{"formula": "Fe1 Ni2 Pt1", "sg": "Pm, #6", "xc": "MACE-MPA-0 (machine-learned potential)", "volume per atom [Å³ per atom]": 13}